Calculated properties

Fe-Ga-Al compound FeGa$_4$Al (I4/mcm) | TASK | density of states within about 0.4 eV of the Fermi energy 0.353 states/eV per atom | electron spin polarization in an energy window around E$_F$ -41.18 % | largest single-site spin moment (m$_{max}$) 1.858 μB
Sc5As4Se (I4/m) | r²SCAN | density of states within about 0.4 eV of the Fermi energy 0.252 states/eV per atom
strontium iridium tin antimonide (Sr$_2$Ir$_4$SnSb$_3$) (P$\bar{4}$m2), neutral vacancy on the Sr sublattice, 30 atoms per supercell | HSE12s | density of states within about 0.4 eV of the Fermi energy 0.421 states/eV per atom
Ca-Au-In compound CaAuIn$_2$ (Cmcm) | GGA-PBEsol | density of states within about 0.4 eV of the Fermi energy 0.325 states/eV per atom
perovskite O$_3$TiY, Y-site Gd, 1 of 8 replaced | r²SCAN | density of states within about 0.4 eV of the Fermi energy 0.199 states/eV per atom | electron spin polarization in an energy window around E$_F$ 97.48 % | total spin moment per cell 15 μB | largest single-site spin moment (m$_{max}$) 6.943 μB
strontium copper oxide (SrCuO$_2$) (Cmcm), Cu-site Zn, 1 of 8 replaced | r²SCAN | density of states within about 0.4 eV of the Fermi energy 0.207 states/eV per atom
uranium gold antimonide (UAuSb$_2$) (P4/nmm) | PBEsol+D3(BJ)-ATM | density of states within about 0.4 eV of the Fermi energy 1.653 states/eV per atom | largest single-site spin moment (m$_{max}$) 2.131 μB
Ca-Rh-Zn compound CaRhZn (C2/m), Zn-site Cd, 1 of 12 replaced | GGA-PBEsol (remark: doubtful: it relaxed to a cell whose proportions differ from the given one's by over 8%) | density of states within about 0.4 eV of the Fermi energy 0.579 states/eV per atom